At the GFN1-xTB (tight binding) level, 3R-MoSe2 (R3m) (-1% uniaxial strain along [0001]) (remark: doubtful: it relaxed to a cell whose proportions differ from the given one's by over 8%) shows a theoretical minimum vertical band gap of 1.193 eV. Measurements on unstrained MoSe2 (P63/mmc) find a smallest direct gap of 1.57 eV (300 K, A exciton transition energy, exciton binding not added). At the LDA level, BaPb3S4 (P4/mmm, No. 123) shows a theoretical minimum vertical band gap of 0.720 eV. According to SOGGA, La2Zn5Ga3 (P-4m2, No. 115) has a theoretical E_gap of 0.00 eV. According to HSE06, Sc4Te3S4 (C2/m, No. 12) has a theoretical E_gap of 1.60 eV.